{"compound": "BN", "space_group": "Fmm2, #42", "method": "DFT-LDA", "energy relative to wurtzite [meV atom⁻¹]": 47.01}